DFT results

| Crystal | Symmetry | System | Method | Result |
|---|---|---|---|---|
| LuNiGa5 | P4/mmm | +1.5% biaxial strain in the (001) plane | r²SCAN | V/N 17 Å³/atom |
| cubic silver tetracyanoborate (AgBC4N4) | P-43m | under biaxial strain of +1.6% in the (001) plane, other dimensions fixed | GGA-PBEsol | median of the optical transition energies 7.562 eV; E(ε) − E(0) 1.999 meV per atom; mean in-plane normal stress in the tension-positive convention 1.250 GPa |
| trigonal TeAsBr | P3m1 | - | r2SCAN+D3(BJ) | V/N 29 Å³/atom |
| orthorhombic Al5Ga3N8 | C222 | - | HSE | computed lowest direct bandgap 3.770 eV |
| monoclinic TiAu6Sn | C2/m | - | optPBE-vdW | DOS within ~0.2 eV of EF 0.527 states/eV per atom |
| rhombohedral As2SSe2 | R-3m | under uniaxial strain of -1.2% in the [11-20] direction | r2SCAN+D3(BJ) | E(ε) − E(0) 1.162 meV per atom; tension-positive uniaxial stress -1.385 GPa |
| triclinic Mg4TiSnO8 | P-1 | under biaxial strain of -1.5% in the (001) plane, other dimensions fixed | r²SCAN | avg. NN distance rNN 1.936 angstrom; minimum first-shell coordination distance d_min of O 1.925 angstrom; maximum distance from O to its first-shell neighbors 2.218 angstrom |
| MoCo2PtSi5 | Cm | on the lattice of MoCo2NiSi5 | GGA-PBEsol | DOS within ~0.2 eV of EF 0.089 states/eV per atom |